First-principles data

trigonal elemental selenium (P3221), Sb on a lattice site, doped with 5.56% antimony / RPBE+D3(BJ) / computed energy gap between occupied and unoccupied states: 0.000 eV
tetragonal Zr2SnGeO8 (I-42m) / DFT-PBEsol / density: 6.379 g/cm3 / avg. NN distance rNN: 1.949 Å / lattice parameter a: 5.003 Å / lattice constant c: 10.44 Å / mean bond length at the Zr site for 4-fold coordination: 2.045 Å / mean bond length at the Sn site for 4-fold coordination: 2.158 Å
monoclinic Cd3HgSe3S (Pm) / DFT-PBE / mean bond length at the Se site for 4-fold coordination: 2.683 Å / mean bond length at the S site for 4-fold coordination: 2.587 Å
(010)-oriented orthorhombic CoNiSi2 surface (Pmn21), 5.2 Å thick layer / DFT-PBEsol / work function: 4.99 eV
ScGeBiTe4 (R3m), sheet, 2 layers / rev-vdW-DF2 (remark: doubtful) / work function: 5.96 eV
(001)-oriented monoclinic CsBSe3 surface (P21/c), 12.2 Å thick layer / HSE06@PBE / E_vac − E_VBM: 5.12 eV
(0001)-oriented α-elemental bismuth surface, 3.9 Å thick layer / r²SCAN+D4 / CBM depth below vacuum: 4.10 eV
GaAl3N4 (Cm), (010) surface, 7.8 Å film / DFT-PBE / E_vac − E_VBM: 5.68 eV
monoclinic PtZn (C2/m) / DFT-PBE / N(E) within ~0.4 eV of EF: 0.229 states/eV per atom / orientationally averaged unscreened plasma frequency: 7.294 eV / ρ0λ averaged over transport directions: 10.80 10⁻¹⁶ Ω m²
LiAgP2S6 (C2), As substituting for S (site 4 of 4), 8.33% As / DFT-PBEsol / lattice parameter a: 10.79 Å / unit-cell parameter b: 6.978 Å / lattice constant c: 6.399 Å / mean dopant–nearest-neighbour distance: 2.203 Å / ΔV/V (per-atom volumes): -0.726 %
Co2NiSi6 (Immm) / DFT-PBE / N(E) within ~0.4 eV of EF: 0.247 states/eV per atom
(110)-oriented tetragonal YScInN3 surface (I4mm), 9.5 Å thick layer / revTPSS / CBM depth below vacuum: 2.90 eV
orthorhombic In3GaSb2P2 (Amm2) / DFT-PBEsol / modulus of rigidity (Hill average): 26.49 GPa / Hill-averaged Young's modulus: 68.36 GPa / highest phonon frequency at q = 0 for the cell used in the calculation: 300.7 cm^-1 / E_mix (ref. In3GaSb4 and In3GaP4, both Amm2): 54.59 meV/atom / Poisson's ratio (Hill): 0.291 / Vickers hardness HV from an empirical formula: 3.999 GPa
MoSeTe (Cm), sheet, 1 layer / r²SCAN+rVV10 (remark: doubtful) / CBM depth below vacuum: 3.59 eV
(010)-oriented monoclinic AlInGa4P4As2 surface (Cm), 11.9 Å thick layer / HSE06@PBE / computed bandgap: 1.45 eV
Sc3TiN4 (Pm-3m) / DFT-PBEsol / polycrystalline transverse sound velocity: 6.228 km/s / Debye temperature from elastic constants: 930.3 K
rhombohedral InGaAsSb (R3m), Ga-site Sn, site fraction 1/7 / DFT-PBEsol / substitution energy: 0.45 eV
tetragonal Th2N2Se (I4/mmm), Se-site Br, site fraction 1/5 / SevenNet-0 (machine-learned potential) / substitution energy: -0.79 eV
monoclinic ordered ZnS0.4Te0.6 (Cm), neutral Zn vacancy (site 2 of 5), 30-atom simulation cell / DFT-PBE / maximum local spin moment: 0.000 μ_B
marcasite-type iron diphosphide / DFT-PBE / computed smallest direct gap: 0.644 eV
tetragonal Ti2Ag (I4/mmm), Ag-site Pt, site fraction 1/9 / DFT (r2SCAN) / N(E) within ~0.4 eV of EF: 0.649 states/eV per atom
tetragonal Ca2TiSnO6 (P4/mmm) / DFT-PBEsol (remark: doubtful: it includes the strain energy of another functional's geometry) / enthalpy of formation: -2.65 eV per atom
nickel monogermanide, slab model of the (010) surface, roughly 10 Å in thickness, outermost Ni sites occupied by Co / DFT-PBE / net magnetization: 0.11 μ_B/atom
(100)-oriented tetragonal rutile tin(IV) oxide surface, 9.7 Å thick layer / HSE06@PBE / CBM depth below vacuum: 6.50 eV; vs measured: SnO2 (P42/mnm): electron affinity 4.8 eV